Within LAK on r2SCAN geometries, GaN (P63mc) with Ge on 6.25% of the N sites (2.7×10²¹ cm⁻³) (periodic array of neutral dopants, at the undoped r2SCAN lattice, no spin-orbit coupling) (remark: not checked against measurements) is found to have a ΔE_CBM (doped minus undoped, host cores aligned) of 0.062 eV, an unfolded weight at the conduction band edge Ec of 82 %, a Ge character of the CBM of 1.0 % and a CBM spin splitting (minority − majority) of 0.021 eV.